Simulation summary

Formula & Space group & System & Method & Work function [eV] \\
\hline
NbWSeS3 & Pm & (001) surface, ending in Se over S & r²SCAN+rVV10 & 5.8 \\
Nb4RhIr3 & Pmmm & (010) surface, ending in Nb2RhIr over Nb2Ir2 & r2SCAN & 4.4 \\
Hf2Ta2C3 & C2/m & (201) surface, ending in Hf over C & r2SCAN & 3.3 \\
TaV4W intermetallic & No. 216 & (111) slab, terminated by W over V & r2SCAN & 4.4 \\
Ag3SnSe2S2(100) slab & No. 5 & terminated by half a plane of Ag over Se & r²SCAN+rVV10 & 5.9 \\
europium molybdenum sulfide (EuMo6S8) & No. 2 & (001) slab, terminated by S over Mo & r2SCAN & 5.5 \\
Cr23C6-type Co23B6(100) slab & - & terminated by 2 Co over B & r2SCAN & 4.2 \\
ordered Hf1.5Ti0.5Sb(011) slab & No. 71 & terminated by Sb over Ti & r2SCAN & 4.2 \\
LaRhPd intermetallic & No. 74 & (001) slab, terminated by half a plane of La over 2 Rh & r2SCAN & 3.2 \\
CaLa3Au2 intermetallic & No. 26 & (001) slab, terminated by La over 2 Au, La and Ca & r2SCAN & 2.5 \\
yttrium molybdenum carbide (Y2Mo2C3) & No. 12 & (31-1) slab, terminated by Mo over Y2C3 & r2SCAN & 3.5 \\
LaMg11Ag intermetallic & No. 12 & (010) slab, terminated by half a plane of Mg over 2 Mg and 2 Mg & r2SCAN & 3.4 \\